ordered Hf0.2Zr0.4Ti0.4N (space group I4mm, No. 107) by r2SCAN => lattice parameter a 3.153 Å, unit cell dimension c 22.29 Å
Ti6ZnBi (space group Pm-3, No. 200) by r2SCAN => lattice parameter a 5.175 Å
NbV2W3Mo6 (space group Cmmm) by r2SCAN => lattice parameter a 4.466 Å, unit cell dimension b 9.426 Å, unit cell dimension c 8.832 Å, mass density 11.81 g/cm³, average nearest-neighbor distance 2.694 Å, minimum distance between any two atoms 2.676 Å
CoNi2Sn4 (space group R-3m, No. 166), Mn_Ni, sublattice concentration 1/8 by PBEsol => lattice parameter a 4.062 Å, unit cell dimension c 26.48 Å, ⟨dNN⟩ (dopant site, 8-fold coordination) 2.657 Å, change in average atomic volume 0.774 %
Na3PuO4 (space group Fmmm, No. 69), W_Pu, sublattice concentration 1/4 by PBEsol => lattice parameter a 6.551 Å, unit cell dimension b 9.568 Å, unit cell dimension c 12.99 Å, ⟨dNN⟩ (dopant site, 2-fold coordination) 1.887 Å, change in average atomic volume -2.300 %
Ti2TaAl9 (space group P-1, No. 2), Cd_Al (site 3 of 4), sublattice concentration 1/18 by r2SCAN => lattice parameter a 5.089 Å, unit cell dimension b 5.456 Å, unit cell dimension c 7.444 Å, ⟨dNN⟩ (dopant site, 12-fold coordination) 2.867 Å, change in average atomic volume 1.871 %
Hf3Ir2Au3 (space group P-62m, No. 189) by r2SCAN => lattice parameter a 7.285 Å, unit cell dimension c 3.177 Å
α-CuInSe2, Gd_In, sublattice concentration 1/8 by PBEsol => lattice parameter a 5.783 Å, unit cell dimension c 11.68 Å, ⟨dNN⟩ (dopant site, 4-fold coordination) 2.742 Å, change in average atomic volume 0.998 %
413 MAX phase Ti4AlN3, W_Al, doped with 25% tungsten by r2SCAN => lattice parameter a 2.975 Å, unit cell dimension c 23.53 Å, ⟨dNN⟩ (dopant site, 12-fold coordination) 2.966 Å, change in average atomic volume 0.036 %
BaPd2P (space group I41/amd, No. 141) by r2SCAN => lattice parameter a 5.166 Å, unit cell dimension c 15.50 Å
ordered BiSbS1.5Te1.5, Pb_Bi in a sheet, sublattice concentration 1/4 by r2SCAN => lattice parameter a 4.131 Å, unit cell dimension b 7.170 Å, geometric thickness (center to center of the outermost atoms) 7.910 Å, ⟨dNN⟩ (dopant site, 6-fold coordination) 3.080 Å, relative change in area per atom 0.214 %
SrLaAgSe3 (space group C2/m, No. 12), Hf_La, sublattice concentration 1/6 by r2SCAN => lattice parameter a 18.52 Å, unit cell dimension b 4.207 Å, unit cell dimension c 8.700 Å, ⟨dNN⟩ (dopant site, 6-fold coordination) 2.739 Å, change in average atomic volume -2.796 %
InGa3P2As2 (space group P-4m2) by r2SCAN => lattice parameter a 3.998 Å, unit cell dimension c 11.39 Å
Co3Sn4 (space group R-3m, No. 166) by r2SCAN => lattice parameter a 4.037 Å, unit cell dimension c 26.58 Å
Mg2C3 (space group Pnnm, No. 58), Ga_Mg, sublattice concentration 1/12 by r2SCAN => lattice parameter a 5.276 Å, unit cell dimension b 6.367 Å, unit cell dimension c 3.677 Å, ⟨dNN⟩ (dopant site, 5-fold coordination) 2.200 Å, change in average atomic volume -0.999 %
ZnSnAsSb (space group I212121, No. 24) by r2SCAN => lattice parameter a 6.084 Å, unit cell dimension b 6.095 Å, unit cell dimension c 12.24 Å, mass density 5.571 g/cm³, average nearest-neighbor distance 2.570 Å, average nearest-neighbor distance around Sn (CN = 4) 2.733 Å
HfPtSi (space group Pnma), Ga substituting for Si, 1 in 8 by r2SCAN => lattice parameter a 6.573 Å, unit cell dimension b 3.896 Å, unit cell dimension c 7.550 Å, ⟨dNN⟩ (dopant site, 9-fold coordination) 2.688 Å, change in average atomic volume 0.691 %
Ti4Al3 (space group Cmmm), Si substituting for Al, 1 in 12 by r2SCAN => lattice parameter a 5.131 Å, unit cell dimension b 8.884 Å, unit cell dimension c 4.917 Å, ⟨dNN⟩ (dopant site, 12-fold coordination) 2.757 Å, change in average atomic volume -0.971 %
VWCr2 (space group P4/mmm, No. 123), Mo_W, sublattice concentration 1/8 by r2SCAN => lattice parameter a 4.181 Å, unit cell dimension c 2.964 Å, ⟨dNN⟩ (dopant site, 8-fold coordination) 2.558 Å, change in average atomic volume -0.078 %
MgCd4Se5 (space group I-4), Br substituting for Se (next to 4 Cd), 1 in 15 by r2SCAN => lattice parameter a 9.703 Å, unit cell dimension c 6.139 Å, ⟨dNN⟩ (dopant site, 4-fold coordination) 2.900 Å, change in average atomic volume 2.131 %
K3PdH5 (space group P4/mbm, No. 127), Sr_K (10-fold site), sublattice concentration 1/12 by r2SCAN => lattice parameter a 7.306 Å, unit cell dimension c 5.791 Å, ⟨dNN⟩ (dopant site, 10-fold coordination) 2.763 Å, change in average atomic volume -0.986 %
Fe4Al3B2 (space group P4/mmm, No. 123), Sn_Al (next to 2 Al, 4 B and 8 Fe), sublattice concentration 1/12 by r2SCAN => lattice parameter a 8.077 Å, unit cell dimension c 2.778 Å, ⟨dNN⟩ (dopant site, 14-fold coordination) 2.514 Å, change in average atomic volume 1.950 %
Sr2CoAuN (space group P4/mmm, No. 123), Ga_Au, sublattice concentration 1/6 by r2SCAN => lattice parameter a 5.408 Å, unit cell dimension c 3.525 Å, ⟨dNN⟩ (dopant site, 14-fold coordination) 3.438 Å, change in average atomic volume 0.398 %
RbAuCl4 (space group C2/c), Br substituting for Cl (4-fold site), 1 in 24 by HSE06 => lattice parameter a 12.66 Å, unit cell dimension b 6.037 Å, unit cell dimension c 10.36 Å, average distance from the dopant site to its nearest neighbor 2.415 Å, change in average atomic volume 0.997 %